r2SCAN+rVV10 gives the reaction BCl3 → BCl2* + Cl* on amorphous HfO2 with 6.7 OH per nm² (1.19 nm² cell) (remark: one patch of a glass that a learned potential made; other bonds change too) a d_TS(B–O) of the bond formed in the reaction of 1.35 Å, a d_TS(Cl–Hf) of the bond formed in the reaction of 2.73 Å, a d_TS(B–Cl) of the bond cleaved in the reaction of 2.47 Å and a lower bound on ν_imag of the transition state of 99 cm-1.